Calculated properties

interstitially incorporated O2 molecule in underdense amorphous InGaZnO4 (density 5.53 g cm⁻³), site beside a cavity, triplet O2 when q = 0, no metal–O bond at either end / HSE06 (relaxed in HSE06) (remark: a learned potential made the glass; not checked against measurements, and a related check on crystals missed; one site in one model; includes a lasting rearrangement of the glass) / transition level below conduction band (0/-1): 0.51 eV / transition level below conduction band (-1/-2): 0.66 eV